DFT results

Q: What does r2SCAN+rVV10 give for Ruddlesden-Popper Sr2TiO4 with 2 Sr replaced by Ca per 4 formula units (lowest arrangement found, stress-free, space group Cm, the ideal Ruddlesden-Popper cell's axes a ≤ b) (remark: this method missed its lab check; its symmetry isn't settled)?
A: The soft-mode frequency along c is 354 cm-1 and the soft-mode share of the ionic permittivity along c is 0.59.